* TiSn2SiO8 (P3m1): DFT-r2SCAN (remark: doubtful: the cell and its end members may not have kept one structure) energy relative to the composition-weighted average of TiSi3O8 and TiSn3O8 in their P3m1 forms 9.812 meV/atom